M'-yttrium orthotantalate, Fe replacing Ta, 1 in 4 / r²SCAN / substitutional energy 7.7 eV
ScPt2Si2 (P4/nmm, #129), Sb replacing Si (4-fold site), 1 in 16 / HSE06 / substitutional energy 1.4 eV
Ni3Cu (Pmm2, #25), Pt replacing Ni (site 1 of 3), 1 in 24 / GGA-PBEsol / substitutional energy -0.2 eV
In2PBi (I-42d, #122), Sb replacing Bi, 1 in 8 / r²SCAN+D3(BJ)-ATM / substitutional energy -0.3 eV
FeSi (Pm-3m), Re substituting for Fe, 1 in 16 / GGA-PBEsol / substitutional energy 1.3 eV
Hf4BiAsP2 (P-6m2), Ti substituting for Hf (3-fold site), 1 in 16 / rMS-RPBEl (remark: doubtful: it includes the strain energy of another functional's geometry) / substitutional energy 0.1 eV
K2H2VOF5 (C2/c, #15), Pb replacing vanadium, 1 in 4 / WC (remark: doubtful: it includes the strain energy of another functional's geometry) / substitutional energy 2.6 eV
PdAuIn2 (P4/mmm), Pt substituting for Pd, 1 in 8 / r²SCAN / substitutional energy 0.2 eV
U3Fe2Si7 (P2/m), Nb substituting for U (next to 2 Fe and 12 Si), 1 in 6 / GGA-PBEsol / substitutional energy 0.8 eV
Sc8C3Se3O (R-3m, #166), N replacing C, 1 in 6 / r²SCAN / substitutional energy -2.0 eV
antiperovskite Sm3InN, Sn replacing In, 1 in 8 / GGA-PBEsol / substitutional energy -1.1 eV
Mg3Y2Si3N8 (Pm), Sn substituting for Si (site 2 of 2), 1 in 6 / LDA (remark: doubtful: it includes the strain energy of another functional's geometry) / substitutional energy 3.8 eV
Cd3Zn3S2Se4 (Pm, #6), Te replacing S (next to 2 Cd and 2 Zn), 1 in 4 / LDA (remark: doubtful: it includes the strain energy of another functional's geometry) / substitutional energy 1.2 eV
Ti5Ge2Bi (Fmmm, #69), Zn replacing Ge, 1 in 8 / LDA (remark: doubtful: it includes the strain energy of another functional's geometry) / substitutional energy 1.7 eV
copper monoxide (CuO) (P42/mmc, #131), Br replacing O, 1 in 16 / r²SCAN (remark: doubtful: a missing or small moment may come from starting with too little spin, or none) / substitutional energy 2.8 eV
ScCd3InO6 (R3m, #160), Pb replacing In, 1 in 4 / r²SCAN / substitutional energy 1.9 eV
SnGe3 (Cm), Bi substituting for Ge (site 10 of 12), 1 in 36 / OFR2 (remark: doubtful: it includes the strain energy of another functional's geometry) / substitutional energy 0.8 eV
1T-TiS2 (P-3m1), Ir substituting for Ti, 1 in 9 / r²SCAN+D3(BJ) / substitutional energy 3.8 eV
PdIn (Pm-3m, #221), Ca replacing Pd, 1 in 16 / r²SCAN / substitutional energy 1.2 eV
AgCu (P4mm, #99), Li replacing Ag (site 2 of 5), 1 in 20 / SOGGA / substitutional energy -0.3 eV
Ti2Ru4PtAl3 (Cm, #8), Zn replacing Al (next to 3 Al, 8 Ru and 3 Ti), 1 in 9 / HSE06 / substitutional energy 2.1 eV
stannite copper cadmium tin sulphide (I-42m, #121), Hg replacing Cd, 1 in 4 / GGA-PBEsol / substitutional energy 0.8 eV
A15 Ti3Ir (Pm-3n), Pd substituting for Ti, 1 in 24 / SevenNet-0 (machine-learned potential) / substitutional energy -0.5 eV
cubic yttrium sesquioxide (Ia-3, #206), Pb replacing Y (site 1 of 2), 1 in 16 / HSE06 / substitutional energy 8.0 eV